Simulation summary

* gas-phase reaction PtCl2(CO)2 → PtCl(CO)2 + Cl: RPBE//PBE0-D3(BJ) (remark: not checked against measurements) reaction enthalpy at 298 K 289.0 kJ/mol
* gas-phase reaction CH2CCH2 → CH2CCH + H: r2SCAN+rVV10//PBE0-D3(BJ) reaction enthalpy at 298 K 363.4 kJ/mol
* bimolecular oxidative-addition reaction between Pt(CH$_{3}$)$_{2}$(g) and CH$_{3}$CH$_{2}$I(g) producing Pt(C$_{2}$H$_{5}$)(CH$_{3}$)$_{2}$I(g): CCSD(T)//ωB97X-D3(BJ) (remark: the same calculation in ωB97M-V missed its lab check on transition metals' reaction enthalpies) reaction enthalpy at 298 K -145.3 kJ/mol
* gas-phase reaction BH2OC(CF3)(CHC(CF3)(O)) → BOC(CF3)(CHC(CF3)(O)) + H2: CCSD(T)//PBE0-D3(BJ) (remark: not checked against measurements) reaction enthalpy at 298 K 212.5 kJ/mol